At the DFT (r2SCAN) level, CoTi2S4 (Fd-3m) shows an atomic volume of 18 Å³ per atom.
At the r²SCAN+rVV10 level, BaTe2O6 (Cmcm) shows an atomic volume of 14 Å³ per atom.